DFT results

4H-SiC, Ga_Si-V_C, 4H polytype, charge 0, spin 1/2, on the hexagonal site of Si and the quasi-cubic site of C, about Cs symmetry, nucleus: Si with 3 C at 1.87 to 1.89 Å, with the most spin; HSE06 hybrid DFT (remark: the isotropic part lacks core polarization); ²⁹Si HFC Axx (principal value of smallest magnitude) -346 MHz; ²⁹Si hyperfine parameter A2 (principal values ordered by magnitude) -347 MHz; silicon-29 hyperfine interaction along the principal axis of strongest coupling -489 MHz
diamond cubic Si (No. 227), Au_Si-In_Si, charge +1, spin 1/2, about Cs symmetry, nucleus: Si with 4 Si at 2.35 to 2.36 Å, 3.73 Å from the atom with the most spin, mean of 2 alike; HSE06 hybrid DFT (remark: the isotropic part lacks core polarization); ²⁹Si HFC Axx (principal value of smallest magnitude) -7.74 MHz; ²⁹Si hyperfine parameter A2 (principal values ordered by magnitude) -8.20 MHz; silicon-29 hyperfine interaction along the principal axis of strongest coupling -20.4 MHz
β-Si3N4, Re_Si defect, charge 0, spin 1/2, about Cs symmetry, nucleus: Si with 4 N at 1.71 to 1.75 Å, 2.98 Å from the atom with the most spin, mean of 2 alike; HSE06 hybrid DFT (remark: the isotropic part lacks core polarization); ²⁹Si HFC Axx (principal value of smallest magnitude) -0.04 MHz; ²⁹Si hyperfine parameter A2 (principal values ordered by magnitude) -1.00 MHz; silicon-29 hyperfine interaction along the principal axis of strongest coupling -3.42 MHz
hafnon (HfSiO4), Ti_Hf-V_Hf, charge -1, spin 1/2, about C1 symmetry, nucleus: Si with 4 O at 1.63 Å, 3.41 Å from the atom with the most spin; HSE06 hybrid DFT (remark: this charge is never the stable one; the isotropic part lacks core polarization); ²⁹Si HFC Axx (principal value of smallest magnitude) 0.49 MHz; ²⁹Si hyperfine parameter A2 (principal values ordered by magnitude) 1.61 MHz; silicon-29 hyperfine interaction along the principal axis of strongest coupling 1.70 MHz
α-quartz SiO2 (No. 154), C_Si-Zr_Si, charge +1, spin 1/2, about C1 symmetry, nucleus: Si with 4 O at 1.60 to 1.68 Å, 1.68 Å from the atom with the most spin; HSE06 hybrid DFT (remark: the isotropic part lacks core polarization); ²⁹Si HFC Axx (principal value of smallest magnitude) 36.3 MHz; ²⁹Si hyperfine parameter A2 (principal values ordered by magnitude) 38.8 MHz; silicon-29 hyperfine interaction along the principal axis of strongest coupling 39.4 MHz